First-principles data

dried amorphous SiO2, with strained, exposed Si and 1.4 free OH per nm², C atom (bonded to 2 H, C and Si) of intact adsorbed Si(nPr)(OMe)3, coverage 0.69 per nm² | r2SCAN+rVV10 (remark: one small patch, and a learned potential made the glass; the surface is metastable, as it has a lower form) | d(C–H): 1.10 angstrom | bond distance R(C–C): 1.53 angstrom | d(C–Si): 1.85 angstrom | z − z(top heavy atom of the adsorbate-free surface): 2.2 angstrom